Simulation summary

The (010) surface of In2Ga2PAs3 [Cm] (8.2 Å film) was studied in DFT-PBEsol, where its mean nearest-neighbour distance equals 2.450 angstrom, its z_max − z_min of the slab's atomic positions equals 7.099 angstrom and its shortest interatomic contact equals 2.347 angstrom. rocksalt TaC (001) [Fm-3m, no. 225] (t_film = 9.0 Å) was studied in DFT-PBE, where its mean nearest-neighbour distance equals 2.140 angstrom, its z_max − z_min of the slab's atomic positions equals 6.827 angstrom and its shortest interatomic contact equals 2.050 angstrom. The (100) surface of rutile SnO2 [P42/mnm] (11.9 Å film) was studied in DFT-PBEsol, where its mean nearest-neighbour distance equals 2.045 angstrom, its z_max − z_min of the slab's atomic positions equals 11.70 angstrom and its shortest interatomic contact equals 2.012 angstrom. Within DFT-PBE, ordered Ta0.5Nb0.5P (010) [Cm, no. 8] (t_film = 8.3 Å) is found to have a mean nearest-neighbour distance of 2.475 angstrom, a z_max − z_min of the slab's atomic positions of 6.714 angstrom and a shortest interatomic contact of 2.384 angstrom. intermetallic Hf5Zr (11-20) [P-6m2, no. 187] (t_film = 9.5 Å) was studied in DFT-PBEsol, where its mean nearest-neighbour distance equals 2.996 angstrom, its z_max − z_min of the slab's atomic positions equals 7.715 angstrom and its shortest interatomic contact equals 2.970 angstrom. The (001) surface of hübnerite (MnWO4) (t_film = 10.0 Å) was studied in DFT-PBEsol, where its mean nearest-neighbour distance equals 1.862 angstrom, its z_max − z_min of the slab's atomic positions equals 9.469 angstrom and its shortest interatomic contact equals 1.779 angstrom. Mg2Zn4S3Te3 (010) [Cm, no. 8] (t_film = 18.5 Å) was studied in DFT-r2SCAN, where its mean nearest-neighbour distance equals 2.414 angstrom, its z_max − z_min of the slab's atomic positions equals 17.65 angstrom and its shortest interatomic contact equals 2.242 angstrom. A two-dimensional (2D) nanosheet of BiSbS3 [C2/m, no. 12] (1 layer thick) was studied in PBE+D3(BJ), where its mean nearest-neighbour distance equals 2.550 angstrom, its height difference Δz between the highest and lowest atoms equals 6.484 angstrom, its unit cell dimension a equals 3.831 angstrom and its cell parameter along the b axis equals 14.13 angstrom. Within DFT-PBEsol, Al3AsSb2 (11-20) [P3m1, no. 156] (t_film = 6.4 Å) is found to have a mean nearest-neighbour distance of 2.559 angstrom, a z_max − z_min of the slab's atomic positions of 4.947 angstrom and a shortest interatomic contact of 2.435 angstrom. A two-dimensional (2D) nanosheet of rhombohedral WS2 (2-layer) was studied in PBE+D3(BJ), where its mean nearest-neighbour distance equals 2.409 angstrom, its height difference Δz between the highest and lowest atoms equals 9.220 angstrom and its mean interlayer distance equals 6.068 angstrom. A (100)-oriented film of tungsten phosphide (WP) (ca. 9 Å thick, outermost phosphorus exchanged for nitrogen) was studied in DFT-PBE, where its mean nearest-neighbour distance equals 2.228 angstrom, its height difference Δz between the highest and lowest atoms equals 7.663 angstrom and its distance from a substituted site to the nearest host atom in the film equals 1.932 angstrom. A (100)-oriented film of TaWGe2Si2 (~8 Å thick, indexed on the ordered crystal's axes, outermost Ge replaced by Pt) was studied in DFT-PBE, where its mean nearest-neighbour distance equals 2.638 angstrom, its height difference Δz between the highest and lowest atoms equals 7.076 angstrom and its distance from a substituted site to the nearest host atom in the film equals 2.707 angstrom. Within DFT-PBE, intermetallic ZrVMnOs (110) [F-43m, no. 216] (t_film = 6.6 Å) (remark: doubtful) is found to have a mean nearest-neighbour distance of 2.580 angstrom, a z_max − z_min of the slab's atomic positions of 4.817 angstrom and a shortest interatomic contact of 2.496 angstrom. HfZrCN (110) [P4/mmm, no. 123] (t_film = 6.9 Å) was studied in DFT-PBEsol, where its mean nearest-neighbour distance equals 2.227 angstrom, its z_max − z_min of the slab's atomic positions equals 4.725 angstrom and its shortest interatomic contact equals 2.151 angstrom. Within DFT-PBE, the (11-20) surface of barium copper phosphide (BaCuP) [P63/mmc, no. 194] (t_film = 8.5 Å) is found to have a mean nearest-neighbour distance of 2.569 angstrom, a z_max − z_min of the slab's atomic positions of 6.654 angstrom and a shortest interatomic contact of 2.250 angstrom. intermetallic Ti2W3 (100) [C2/m, no. 12] (t_film = 12.9 Å) was studied in DFT-PBEsol, where its mean nearest-neighbour distance equals 2.616 angstrom, its z_max − z_min of the slab's atomic positions equals 11.22 angstrom and its shortest interatomic contact equals 2.495 angstrom.